formula & system & method & remark & energy of adsorption before reaction, with negative values for bound states [eV] & reaction energy with the separated reactants as the zero of energy, to the product [eV] \\
\hline
bare Si(001)-2×1 in a supercell containing four dimers & reaction BH3(g) → BH2* + H* (dissociative adsorption) at the two atoms of one dimer (bare Si and bare Si), 1.18 nm² cell & HSE06-D3(BJ)//r2SCAN+rVV10 & not checked against measurements & -2.14 & -2.08 \\